Computed values

When CoF3 (R-3c) is measured, the ordered moment is 4.4 μB (for Co, 4.2 K). We ran r²SCAN+U on CoF3 [Cmmm] and found that its maximum local magnetic moment is 3.13 Bohr magnetons, its magnetization is 0.00 T and its min(E_non-FM) − E_FM is -240 meV per magnetic atom. When CoRu2S6 [Pca21] is calculated with r²SCAN+rVV10 (remark: the magnetic order is undecided), the maximum local magnetic moment is 1.08 Bohr magnetons, the magnetization is 0.09 T, the abs((N_↑ − N_↓)/(N_↑ + N_↓)) at E_F is 94 % and the min(E_non-FM) − E_FM is 0.0 meV per magnetic atom. When SrScCoRuAg [#139] is calculated with r²SCAN, the maximum local magnetic moment is 1.81 Bohr magnetons and the abs((N_↑ − N_↓)/(N_↑ + N_↓)) at E_F is 0.00 %. We ran r²SCAN on ThTcCo3 [#187] and found that its maximum local magnetic moment is 1.65 Bohr magnetons, its magnetization is 0.00 T, its abs((N_↑ − N_↓)/(N_↑ + N_↓)) at E_F is 0.00 % and its min(E_non-FM) − E_FM is -70 meV per magnetic atom. When La2TiAu4O2 [#63] is calculated with r²SCAN (remark: the magnetic order is undecided), the maximum local magnetic moment is 1.04 Bohr magnetons, the magnetization is 0.08 T, the abs((N_↑ − N_↓)/(N_↑ + N_↓)) at E_F is 41 % and the min(E_non-FM) − E_FM is 1 meV per magnetic atom. When SrCo2NbN3 [#36] is calculated with r²SCAN, the maximum local magnetic moment is 1.63 Bohr magnetons, the magnetization is 0.00 T and the min(E_non-FM) − E_FM is -20 meV per magnetic atom. When Sc3MnC4 [#71] is calculated with r²SCAN, the maximum local magnetic moment is 2.56 Bohr magnetons, the magnetization is 0.00 T, the abs((N_↑ − N_↓)/(N_↑ + N_↓)) at E_F is 0.00 % and the min(E_non-FM) − E_FM is -43 meV per magnetic atom. We ran r²SCAN+U on MnFeAl2Rh4O12 [#187] and found that its maximum local magnetic moment is 3.67 Bohr magnetons, its magnetization is 0.00 T and its min(E_non-FM) − E_FM is -189.2 meV per magnetic atom. When Sr4S3 [#166] is calculated with r²SCAN, the maximum local magnetic moment is 0.17 Bohr magnetons, the magnetization is 0.00 T and the abs((N_↑ − N_↓)/(N_↑ + N_↓)) at E_F is 7 %. We ran r²SCAN on Y8MnFe4Sc3O24 [Cc] and found that its maximum local magnetic moment is 3.88 Bohr magnetons, its magnetization is 0.00 T and its min(E_non-FM) − E_FM is -161 meV per magnetic atom. We ran r²SCAN on LiLa2In3 [#69] and found that its maximum local magnetic moment is 0.14 Bohr magnetons, its magnetization is 0.04 T, its abs((N_↑ − N_↓)/(N_↑ + N_↓)) at E_F is 13 % and its min(E_non-FM) − E_FM is 11 meV per magnetic atom. We ran r²SCAN+U on SrMnO2(SO4) [#2] and found that its maximum local magnetic moment is 2.50 Bohr magnetons, its magnetization is 0.00 T and its min(E_non-FM) − E_FM is -28 meV per magnetic atom. When AgTaSb2Te6 [#2] is calculated with r²SCAN+rVV10, the maximum local magnetic moment is 0.31 Bohr magnetons, the magnetization is 0.00 T and the abs((N_↑ − N_↓)/(N_↑ + N_↓)) at E_F is 0.00 %. When ScMn2Ir3Si3 [#62] is calculated with r²SCAN, the maximum local magnetic moment is 3.86 Bohr magnetons, the magnetization is 0.67 T, the abs((N_↑ − N_↓)/(N_↑ + N_↓)) at E_F is 3 % and the min(E_non-FM) − E_FM is 16 meV per magnetic atom. When Co6Ni4Pd3Cu11 [#10] is calculated with r²SCAN (remark: the magnetic order is undecided), the maximum local magnetic moment is 2.02 Bohr magnetons, the magnetization is 0.58 T, the abs((N_↑ − N_↓)/(N_↑ + N_↓)) at E_F is 51 % and the min(E_non-FM) − E_FM is -1 meV per magnetic atom. We ran r²SCAN+U on Cu3NiO6 [#166] and found that its maximum local magnetic moment is 0.22 Bohr magnetons, its magnetization is 0.09 T, its abs((N_↑ − N_↓)/(N_↑ + N_↓)) at E_F is 97 % and its min(E_non-FM) − E_FM is 4.8 meV per magnetic atom.